First-principles data

LAK on r2SCAN geometries predicts that an O atom (bonded to 3 In and 1 Ga; 2.85 Å from the defect) at an O vacancy (charge 0; the missing O was bonded to 2 In, 1 Ga and 1 Zn; nearest metals Zn at 1.5 Å, In at 1.9 Å, Ga at 2.1 Å, In at 3.0 Å and Ga at 3.6 Å) in amorphous InGaZnO₄ generated with a cooling rate of 3 K/ps (remark: such values missed their lab check; a learned potential made the glass; includes a lasting rearrangement of the glass) has a C_Q(¹⁷O) of 2.08 MHz.